Calculated properties

HSE06 predicts that Ni3Te4 (space group No. 227) has a largest sphere-integrated Ni moment magnitude of 0.83 μB.

r²SCAN gives TaNbV4 (space group No. 216) a calculated band gap in the presence of spin-orbit coupling of 0.00 eV.

r²SCAN predicts that Hf4ZrCu (space group P4/mmm) has a product of resistivity and electron mean free path along the least favourable axis of 20.3 ×10⁻¹⁶ Ω m².

r²SCAN predicts that FeNi (space group Fd-3m) has an average partial charge on iron by Bader partitioning of 0.27 e and an average partial charge on nickel by Bader partitioning of -0.27 e.